First-principles data

RPBE//r2SCAN+rVV10 predicts that the reaction 1/2 F2(g) → F(surface) on F-covered Au(100) at a coverage of 3.0 F atoms/nm², starting from the clean surface (cell area 1.34 nm²) (remark: r2SCAN+rVV10 missed its lab check) has a mean reaction energy (from zero up to this coverage) of -1.68 eV and a mean reaction energy (from 0.7 per nm² up to this coverage) of -1.70 eV.
ωB97M-V//r2SCAN+rVV10 gives the reaction O-SiH2(NEt2)* + OH → O-SiH2(OH)* + NEt2 (ligand's substitution by a radical; following O-H* + SiH2(NEt2)2 → O-SiH2(NEt2)* + HNEt2; the grafted Si is bonded to one O of the surface) on SiO2(101) surface (α-cristobalite) bearing 4.9 OH/nm² as single silanols (surface supercell of 1.63 nm²) (remark: not checked against measurements) a reaction energy (from the separated reactants to the separated products) of -1.21 eV, a reaction energy (from the separated reactants to the separated products, at the best site found) of -1.50 eV, a reaction energy (from the separated reactants to the adsorbed products, before desorption) of -1.95 eV and a desorption energy of the gaseous product of 0.74 eV.
ωB97M-V/SMD//B3LYP-D4 gives the first transition structure in the reaction where the H2F3⁻ anion cleaves the Si–N bond of Si(NHSiH3)F2–NHSiH3 (a molecular model of silicon nitride) in water (3 further explicit waters, etchant at 1 mol/L, associative path; at this point: Si-F forms and H transfer) a Si-N Wiberg bond order (bond to the leaving group) of 0.79, an intrinsic atomic orbital charge on the central Si of 1.95 e, an intrinsic atomic orbital charge on the leaving N of -1.19 e and a Si-F Wiberg bond order (forming bond) of 0.06.
r2SCAN meta-GGA predicts that a Re-for-Si substitution (Re_{Si}) in zinc blende Si0.5Ge0.5 in F-43m, no. 216 (ordered alloy, ground-state structure in each charge state) (remark: not checked against measurements) has a relaxation volume (charge 0) of 3.4 Å³, a slope of the formation energy with tensile biaxial strain in the (001) plane (charge 0, minimum over orientations) of -31 meV/%, a slope of the formation energy with tensile biaxial strain in the (001) plane (charge 0, maximum over orientations) of -8 meV/%, a slope of the formation energy with tensile strain under uniaxial stress along [110] (charge 0, minimum over orientations) of -15 meV/% and a slope of the formation energy with tensile strain under uniaxial stress along [110] (charge 0, maximum over orientations) of -4 meV/%.